Calculated properties

formula, space group, case, theory, remark, calculated band gap [eV], measured
ordered Al0.75Ga0.25O, "P1, triclinic", under uniaxial strain of -2.4% in the [001] direction, GW (G0W0 from HSE06), -, 4.54, -
AgGa5Te8, P-42m, -, DFT (LDA), doubtful: the gap is so narrow that the bands may be crossed or inverted, 0.08, -
In3GaAl3P7, R3m, -, hybrid DFT (HSE06), -, 1.85, -
Rh2Ge, P-62m, on the lattice of Pd2Ge, hybrid DFT (HSE06), -, 0.00, -
Au3HgTa4Zr4, "I4mm, tetragonal", -, r2SCAN+D3(BJ)-ATM, -, 0.00, -
ordered MoSSe0.5Te0.5, "P1, triclinic", -, HSE06+D3(BJ), -, 1.11, -
Sc3As2Bi, P-3m1, -, HISS, -, 0.00, -
W2GaCuO6, "R3, rhombohedral", "+1.6% biaxial strain parallel to (0001), zero out-of-plane strain", DFT (r2SCAN), -, 0.00, -
ordered Ga0.5Al0.5N, "R-3m, rhombohedral", under uniaxial strain of +2.25% in the [0001] direction, DFT (r2SCAN), -, 2.37, -
SiGe, P-6m2, +1.2% shear strain between [0001] and [11-20], DD-r2SCANH, -, 0.97, "Si0.5Ge0.5 (alloy, amorphous): optical gap = 1.43 eV (film, hydrogenated a-Si,Ge:H, about 50 at.% Ge, magnetron sputtered, Tauc plot)"
Hf2CN4, P-3m1, +2% uniaxial strain along [0001], DD-PBE0, -, 3.53, -
ordered Ga0.5Al0.5P0.5As0.5, "R3m, rhombohedral", "uniaxial ε_[0001] = -3%, ε⊥ = 0", hybrid DFT (HSE06), -, 1.93, -